Calculated properties

According to ωB97M-V/SMD//B3LYP-D4, the aqueous cleavage of the Si-Si bond of SiH(OH)2-SiH3 (a cluster model of silicon) by F⁻ (3 further explicit waters, etchant at 1 mol/L, an alternative to the lowest path found, associative path) (remark: this method missed its lab check) has a Gibbs energy barrier at 25 °C (largest rise from the reactants or any minimum reached first) of 42.5 kJ/mol.
According to PBE0-D3(BJ)/SMD//B3LYP-D4 with no outer waters, the reaction [Ce(H2O)8]³⁺ + C2H4NO2⁻ ⇌ [Ce(C2H4NO2)(H2O)7]²⁺ + H2O in aqueous solution (ligand, in any protonation state: glycinate) (remark: the same calculation in ωB97M-V/SMD missed its lab check; the method's mean absolute error on like measurements is 8.8 log units) has a log10 of the binding constant at 25 °C of 7.1.
According to RPBE//rev-vdW-DF2, the reaction P2* → 2 P* on Si-terminated C54-TiSi2(111) (remark: not checked against measurements) has a reaction energy (each species adsorbed separately) of -0.20 eV.
At the LAK on r2SCAN geometries level, an O atom (bonded to 2 In and 1 Ga; 3.78 Å from the defect) at interstitial H (charge -1; as a hydroxyl; nearest metals Ga at 2.4 Å, In at 2.5 Å, Ga at 2.8 Å, Ga at 2.9 Å and In at 3.0 Å) in amorphous phase of In-Ga-Zn-O with 1:2:1 cation stoichiometry (remark: such values missed their lab check; a learned potential made the glass; it may ionize in a larger cell; metals trap two of the electrons, and in HSE06 such forms are almost never as stable as charge +1; includes a lasting rearrangement of the glass) shows a quadrupole coupling C_Q of ¹⁷O of 4.66 MHz.
According to r2SCAN ΔSCF on r2SCAN+rVV10 geometries, a Br atom (bonded to Hf; accepting an H bond from O; one of 4 alike) of intact adsorbed HfBr4 on low-cristobalite SiO2 (101) facet carrying trimethylsilyloxy groups at 2.4/nm² and OH at 2.4/nm² (θ = 0.61 nm⁻²) (remark: its lab check passed, but had no case like this; one of several forms of this termination) has a core-level Br 3d5/2 binding energy (from the vacuum level of the adsorbate-free surface, calibrated to one measured line) of 74.31 eV.
At the RPBE//rev-vdW-DF2 level, the dissociation of adsorbed (CH3)3CN to adsorbed CH3C(CH3)N and CH3 on N-terminated ε-TaN(10-11) shows an activation barrier from the adsorbed reactant of 1.16 eV.
According to PBEsol on HSE06 geometries, the Al_Si-Fe_i complex in Si (charge +1, spin 2, about Cs symmetry, nucleus: Si with 3 Si at 2.35 to 2.36 Å, 1 Al at 2.46 Å and 1 Fe at 2.80 Å, 2.8 Å from the atom with the most spin) (remark: the isotropic part lacks core polarization) has an isotropic ²⁹Si hyperfine coupling a of -9.37 MHz and an axial ²⁹Si hyperfine coupling b (A∥ = a + 2b) of -0.96 MHz.
According to HSE06 on r2SCAN geometries, a Ga atom (bonded to 4 O; to 5 O without the defect; 2.18 Å from the defect) at interstitial H (charge -1; as a hydroxyl; nearest metals Ga at 2.2 Å, Ga at 2.7 Å, Ga at 3.0 Å, Ga at 3.2 Å and Ga at 3.3 Å) in Ga2O3 in the amorphous phase (remark: such values missed their lab check; a learned potential made the glass; metals trap two of the electrons, and in HSE06 such forms are almost never as stable as charge +1; includes a lasting rearrangement of the glass) has a quadrupole coupling C_Q of ⁷¹Ga of 20.9 MHz.
According to DFT (PBEsol), antipolar o-HfO2 (Pbca) with Si substituted at 6.25% of the cation sites (fully relaxed, single Hf30Si2O64 SQS) (remark: not checked against measurements) has a shortest edge of the pseudocubic cell of 4.975 Å, a middle edge of the pseudocubic cell of 5.041 Å and a longest edge of the pseudocubic cell of 5.179 Å.
At the HSE06 on r2SCAN+rVV10 geometries level, rock salt AlN with Zr on 6.25% of the cation sites and compensating vacancies on 2.08% of the cation sites (stress-free, one quasi-random Al44Zr3N48 cell) (remark: the same calculation in r2SCAN+rVV10 missed its lab check) shows an energy relative to the wurtzite phase of 239.8 meV per formula unit.
At the r2SCAN ΔSCF on r2SCAN+rVV10 geometries level, a surface O atom (bonded to 3 Ir, and to Al of the adsorbate; 0.1 Å above the adsorbate-free surface's top heavy atom) beside intact adsorbed AlMe2(OiPr) on O-covered Ir(111) (0.25 ML, fcc sites, 2×2) (θ = 0.98 nm⁻²) (remark: its lab check passed, but had no case like this; at best metastable, as a reacted form is lower) shows a core-level O 1s binding energy (from the Fermi level, calibrated to one measured line) of 530.47 eV.
At the r2SCAN meta-GGA level, an O atom (bonded to 1 In and 3 Zn; 2.92 Å from the defect) at an O vacancy holding one H (charge +1; as H on metal; the missing O was bonded to 1 In, 1 Ga and 2 Zn; nearest metals Zn at 1.9 Å, In at 2.0 Å, Ga at 2.9 Å, Zn at 3.5 Å and Zn at 3.6 Å) in amorphous In-Ga-Zn oxide (In:Ga:Zn = 5:1:6) (remark: not checked against measurements; a learned potential made the glass; includes a lasting rearrangement of the glass; without the cell's charged background, about 0.2 eV higher per unit of positive charge; with the core hole its sign may differ) shows an initial-state O 1s binding-energy shift (relative to its element's mean in the defect-free film) of 0.06 eV and an initial-state O 1s binding-energy shift (relative to the same atom without the defect) of 0.07 eV.
At the transition-state theory on r2SCAN+rVV10 level, (cyclopentadienyl)tris(dimethylamido)hafnium adsorbed on a full inhibitor layer of butanoic acid (bound by nPrCOOH + OH* → C4H7O2* + H2O; 5.0 per nm²), less one molecule per cell, on amorphous HfO2 with 6.7 OH per nm² (1.19 nm² cell) (remark: not checked against measurements; one patch of a glass that a learned potential made; with estimated vibrations) shows a Arrhenius activation energy of molecular desorption (250 °C) of 0.86 eV, a log10 of the prefactor of molecular desorption in s⁻¹ (250 °C) of 19.1, a log10 of the rate constant of molecular desorption in s⁻¹ (150 °C) of 8.8, a log10 of the rate constant of molecular desorption in s⁻¹ (250 °C) of 10.8 and a log10 of the rate constant of molecular desorption in s⁻¹ (350 °C) of 12.1.
At the r2SCAN meta-GGA level, an isolated 1.17 nm thick (110) slab of Au (Fm-3m, #225) (conduction along [001] at 300 K, 8 atomic planes thick) (remark: not checked against measurements) shows a ballistic conductance per width (Fermi level shifted by -0.2 eV) of 11.2 G₀/nm, a ballistic conductance per width (Fermi level shifted by -0.1 eV) of 11.2 G₀/nm, a ballistic conductance per width (Fermi level shifted by +0.1 eV) of 10.9 G₀/nm and a ballistic conductance per width (Fermi level shifted by +0.2 eV) of 11.2 G₀/nm.
According to optB88-vdW//rev-vdW-DF2, the reaction 2 AlH3(N(CH3)3)(g) + MoI4(g) → Mo(s) + 2 AlHI2(g) + 2 N(CH3)3(g) + 2 H2(g) (remark: this method missed its lab check, putting depositions too far uphill) has an electronic reaction energy of -1.55 eV, a reaction free energy with each gas at 1 bar (200 °C) of -3.61 eV, a reaction free energy with each gas at 1 bar (300 °C) of -4.00 eV and a reaction free energy with each gas at 1 bar (400 °C) of -4.39 eV.
According to HSE06 hybrid DFT, the carbon interstitial (C_i) in the vicinity of the SiO2–4H-SiC(1-100) interface (in amorphous SiO2, 5.7 Å from interface 1, coordinated by 1 O and 1 Si in charge state +2 and by 1 O and 2 Si in charge state -2) (remark: one site in one model; one charge is only metastable; includes a wider rearrangement of the stack; the defect moves or rebonds away from this site; this method missed its lab check; includes rebonding) has a vertical level above valence band of 4H-SiC (charge -2 to -1) of 3.10 eV, a relaxation energy after the vertical transition (charge -2 to -1) of 1.35 eV and a mass-weighted displacement ΔQ between the charge states (-1/-2) of 17.7 amu^½ Å.